Task: estimate the r2SCAN with HSE06 band edges result for a Si substitutional on Ga (SiGa) in tetragonal CuGa2AsS2 [I-4m2, No. 119].
Answer: number of unpaired electrons (q = +1) 0.00 and number of unpaired electrons (q = 0) 1

Q: What does r2SCAN with HSE06 band edges give for F on Se's site in zinc-blende ZnSe [F-43m] (in the growth that favours it most)?
A: The formation energy in the +1 charge state with the Fermi level at the valence band maximum is -0.13 eV and the formation energy in the -1 charge state with the Fermi level at the valence band maximum is 3.80 eV.